Simulation summary

## Ga4Br3Cl (space group Cm)
HSE06+D3(BJ) results
formation energy: -0.76 eV/atom